Ga3Al3Sb2PAs3 (space group Cm)
functional: PBEsol
Vickers hardness (empirical model): 5.755 GPa
polycrystalline longitudinal sound velocity: 5.096 km/s
v$_{t}$ (polycrystal): 2.905 km/s
Debye temperature (elastic): 332.4 K

Al5PSb2As2 (space group Cm)
functional: PBEsol
Vickers hardness (empirical model): 5.358 GPa
polycrystalline longitudinal sound velocity: 5.488 km/s
v$_{t}$ (polycrystal): 3.074 km/s
Debye temperature (elastic): 349.6 K

orthorhombic Al$_{3}$GaSb$_{2}$As$_{2}$ (space group Cmm2)
functional: LDA
Vickers hardness (empirical model): 5.630 GPa
polycrystalline longitudinal sound velocity: 5.035 km/s
v$_{t}$ (polycrystal): 2.883 km/s
Debye temperature (elastic): 325.4 K

InAlGa2P3Sb (space group Pm)
functional: GAM
Vickers hardness (empirical model): 6.104 GPa
polycrystalline longitudinal sound velocity: 5.233 km/s
v$_{t}$ (polycrystal): 3.101 km/s
Debye temperature (elastic): 352.1 K

SnGeSi4N8 (space group Pm)
functional: GFN1-xTB (tight binding)
Vickers hardness (empirical model): 10.12 GPa
polycrystalline longitudinal sound velocity: 7.384 km/s
v$_{t}$ (polycrystal): 4.016 km/s
Debye temperature (elastic): 584.8 K

monoclinic Al$_{6}$AsP$_{5}$ (space group Cm)
functional: PBEsol
Vickers hardness (empirical model): 6.745 GPa
polycrystalline longitudinal sound velocity: 7.441 km/s
v$_{t}$ (polycrystal): 4.145 km/s
Debye temperature (elastic): 499.3 K

orthorhombic Al$_{5}$InP$_{2}$As$_{3}$Sb (space group Pmm2)
functional: PBEsol
Vickers hardness (empirical model): 5.559 GPa
polycrystalline longitudinal sound velocity: 5.574 km/s
v$_{t}$ (polycrystal): 3.102 km/s
Debye temperature (elastic): 357.5 K

monoclinic Al$_{2}$In$_{2}$AsSb$_{3}$ (space group C2)
functional: PBEsol
Vickers hardness (empirical model): 3.969 GPa
polycrystalline longitudinal sound velocity: 4.164 km/s
v$_{t}$ (polycrystal): 2.293 km/s
Debye temperature (elastic): 244.7 K

orthorhombic Sn$_{2}$SiN$_{4}$ (space group Imma)
functional: PBEsol
Vickers hardness (empirical model): 18.25 GPa
polycrystalline longitudinal sound velocity: 7.428 km/s
v$_{t}$ (polycrystal): 4.266 km/s
Debye temperature (elastic): 625.2 K